DFT results

Zr2VAlN in #123 | r2SCAN meta-GGA | mean Bader basin volume (Zr): 15.6 Å³ | mean Bader basin volume (V): 14.1 Å³ | mean Bader basin volume (Al): 22.5 Å³ | mean Bader basin volume (N): 11.3 Å³
CaRh3ZnSi in P-6m2 | r2SCAN meta-GGA | mean Bader basin volume (Ca): 13.8 Å³ | mean Bader basin volume (Rh): 20.4 Å³ | mean Bader basin volume (Zn): 12.5 Å³ | mean Bader basin volume (Si): 11.8 Å³